Formula, System, Functional, Remark, Result
amorphous HfO2 with 6.7 OH/nm², "band of the antisymmetric Hf-O stretch of O bonded to two Hf (mixed with the antisymmetric Hf-O stretch of OH bonded to two Hf; one mode per cell) at the reacting site after the step O-H* + O-HfCl3* → (O)2HfCl2* + HCl (earlier: HfCl4 binds at O-H and loses Cl as HCl), supercell cross-section 1.2 nm²", rev-vdW-DF2, "one small patch, and a learned potential made the glass; the product may have lower forms", mean length of the stretching bonds 1.958 Å
pristine Al(111) slab, "band of the C-H stretch of CH bonded to two C (4 modes per cell) at the reacting site after the step RuCp2 → Ru(C5H5)* + C5H5*, supercell cross-section 1.1 nm²", PBEsol, the product may have lower forms, mean length of the stretching bonds 1.094 Å
(101)-oriented alpha-cristobalite SiO2 with 4.9 Q3 Si-OH surface sites per nm², "band of the antisymmetric Si-C stretch of CH3 bonded to Si (mixed with the motion of the slab's own bonds; rock of CH3 bonded to Si; 2 modes per cell) at the reacting site before the step O-SiMe3* + SiCl4 → O-SiCl3* + SiMe3Cl (earlier: SiMe3(NMe2) binds at O-H and loses NMe2 as HNMe2), supercell cross-section 1.6 nm²", PBEsol, -, mean length of the stretching bonds 1.864 Å
2×1 reconstruction of clean Si0.5Ge0.5(001), "band of the symmetric B-H stretch of BH2 bonded to Si (one mode per cell) at the reacting site after the step BH3(g) → BH2* + H* (at the two atoms of one dimer (bare Si and bare Si)), supercell cross-section 2.5 nm²", rev-vdW-DF2, the product may have lower forms, mean length of the stretching bonds 1.202 Å
(0001)-oriented α-Al2O3 with a hydroxylated surface (15.3 bridging OH sites/nm²), "band of the O-H stretch of OH bonded to two Al (the higher in wavenumber of 2 such; 2 modes per cell) at the reacting site before the step O-H* + Ru(EtCp)2 → O-Ru(EtCp)* + EtCpH, supercell cross-section 1.4 nm²", PBEsol, -, mean length of the stretching bonds 0.968 Å
bare monoclinic ZrO2(-111), "band of the Mo-O stretch of O bonded to Mo and two Zr (one mode per cell) at the reacting site after the step MoO2Cl2 → MoO2Cl* + Cl*, 1.3 nm² cell", PBEsol, the product may have lower forms, mean length of the stretching bonds 1.840 Å
(0001) surface of β-Si3N4 bearing 6.0 NH2 and 6.0 NH per square nanometer, "band of the N-C stretch of CH3 bonded to N (mixed with the C-C stretch of CH3 bonded to C; the lower in wavenumber of 2 such; one mode per cell) at the reacting site before the step N-Hf(NH2)(NEtMe)2* + NH3 → N-Hf(NH2)2(NEtMe)* + HNEtMe (earlier: Hf(NEtMe)4 binds at N-H and loses NEtMe as HNEtMe, then NH3 replaces the grafted group's NEtMe with NH2, releasing HNEtMe), supercell cross-section 1.5 nm²", r2SCAN+rVV10, -, mean length of the stretching bonds 1.451 Å; Cartesian force constant between the bond's two atoms (along the bond) 19.6 eV/Å²; share of the named motion in the band 35 %
amorphous InGaZnO4 with 6.9 OH/nm², "band of the Ga-O stretch of OH bonded to Ga (mixed with the bend of OH bonded to two Zn; the lower in wavenumber of 2 such; 2 modes per cell) at the reacting site before the step O-H* + MoO2Cl2 → O-MoO2Cl* + HCl, supercell cross-section 1.2 nm²", r2SCAN+rVV10, "one small patch, and a learned potential made the glass", mean length of the stretching bonds 1.824 Å; Cartesian force constant between the bond's two atoms (along the bond) 16.5 eV/Å²; share of the named motion in the band 49 %
pristine Ir(111) slab, "band of the symmetric Mo-O stretch of O bonded to Ir and Mo (one mode per cell) at the reacting site before the step MoO2Cl* → MoO2* + Cl* (earlier: MoO2Cl2 dissociates at its bond to Cl), supercell cross-section 1.0 nm²", PBEsol, -, mean length of the stretching bonds 1.773 Å
GaN(10-10) (bare), "band of the antisymmetric C-H stretch of CH3 bonded to Si (the highest in wavenumber of 3 such; 2 modes per cell) at the reacting site after the step SiMe3(NMe2) → SiMe3* + NMe2*, supercell cross-section 1.0 nm²", r2SCAN+rVV10, the product may have lower forms, mean length of the stretching bonds 1.089 Å; Cartesian force constant between the bond's two atoms (along the bond) 31.2 eV/Å²
2×1 reconstruction of clean Si0.75Ge0.25(001), "band of the Si-Si stretch of SiH bonded to two Cl and Si (mixed with the symmetric Si-Cl stretch of Cl bonded to Si; motion of the slab's own bonds; one mode per cell) at the reacting site after the step SiH2Cl2(g) → SiHCl2* + H* (at the two atoms of one dimer (bare Si and bare Si)), supercell cross-section 2.4 nm²", PBEsol, the product may have lower forms, mean length of the stretching bonds 2.328 Å
Ge(111) with a full monolayer of H in on-top sites, "band of the Mo-Cl stretch of Cl bonded to Mo (mixed with the skeletal bend at Mo bonded to Cl, Ge and two O; one mode per cell) at the reacting site after the step Ge-H* + MoO2Cl2 → Ge-MoO2Cl* + HCl, supercell cross-section 1.2 nm²", rev-vdW-DF2, the product may have lower forms, mean length of the stretching bonds 2.265 Å